DFT results

At the DFT (LDA) level, rutile-structured TiO2 ((111)-oriented film under 0% epitaxial strain, P42/mnm symmetry, axes of the ideal rutile cell, a ≤ b) (remark: not checked against measurements) shows a cell parameter a of 4.552 Å, a b-axis length of 4.552 Å, a lattice parameter c of 2.919 Å and a cell volume per formula unit of 30.24 Å^3.

According to optB88-vdW//rev-vdW-DF2, Ir(211) bearing an EtCp adlayer (simulation cell of 1.09 nm² in the surface plane) (remark: not checked against measurements; a forced packing, past saturation) has an average formation energy per adsorbate with respect to CH4 and H2 gases, 3.7 adsorbates/nm² of 5.40 eV.

According to HSE06 on r2SCAN+rVV10 geometries, the WS2(1L)/Ga2S3(1L) stack (polar Ga2S3, α-In2Se3 prototype) (WS2 (2×2) rotated 30° on the four-coordinate face of the polar monolayer (√3×√3), the latter strained to match and polarized toward the interface) (remark: not checked against measurements) has a valence band maximum of WS2 relative to that of the polar layer of -0.058 eV, an EV − E_vac for WS2 (E_vac taken beneath the polar layer) of -7.675 eV, a ΔEC (WS2 − polar layer) of -0.368 eV and an energy of the WS2 conduction band bottom minus the vacuum energy under the polar layer of -5.361 eV.

According to LDA on r2SCAN+rVV10 geometries, a free-standing (111) film of 5 cation layers cut from polar orthorhombic (Pca21) Hf0.5Zr0.5O2 (polar axis c, Hf and Zr in alternate planes, with 1 × (Cl⁻ added on the positive face and H⁺ added on the negative face) per 45 Å² cell) (remark: not checked against measurements; sensitive to the arrangement of H) has an E_vac at the face with positive polarisation charge referenced to E_vac at the face with negative polarisation charge of 1.34 eV.

According to r2SCAN on HSE06 geometries, a complex of H in an interstitial position and substitutional Mg on the Si site in β-trisilicon tetranitride (charge 0, spin 1/2, about Cs symmetry, nucleus: Si with 4 N at 1.72 to 1.74 Å, 1.74 Å from the atom with the most spin) (remark: the isotropic part lacks core polarization) has an isotropic part of the ²⁹Si hyperfine tensor of 26.3 MHz and an A_dip(²⁹Si) (A∥ = A_iso + 2A_dip) of -0.15 MHz.

According to r2SCAN+rVV10 + transition-state theory with a kT/h prefactor, a regular Al-O bond near the interface of Al2O3 on cation-terminated In0.5Ga0.5As(001) (1.3 Å into the amorphous Al2O3 from interface 1, the upper cation-terminated (001) face of In0.5Ga0.5As against Al2O3, total charge 0, reaction: among the atoms of Al-O + H2, a step that breaks Ga-O, O-Al, O-Al and H-H and forms Ga-H, In-O and O-H) (remark: one path at one site in one model; a more direct path may be much lower; the start differs between HSE06 and r2SCAN; not checked against measurements) has a log10(kf/s⁻¹) with zero-point energy correction at 125 °C of -11.1 and a log10(kf/s⁻¹) with zero-point energy correction at 400 °C of -1.0.

At the DFT-r2SCAN level, Mg_i in amorphous W2N (atom relaxed after insertion at the largest voids, unweighted mean over sites) (remark: not checked against measurements; a learned potential made the glass; the glass settled further at some sites) shows an E_sol (ref. bulk Mg) of -0.35 eV.

According to PBE0-D3(BJ)/SMD//B3LYP-D4, the F⁻-assisted reaction Si(OH)2F-OSi(OH)3 + H2O (aq, Si-O cleavage, SiO2 cluster model) (explicit solvation by 3 further H2O, 1 mol dm⁻³ etchant, by an associative mechanism) (remark: this method missed its lab check; the change with temperature is unreliable) has a log10(k_Eyring/s⁻¹) per bond at 80 °C with 1 mol/L etchant of 2.9.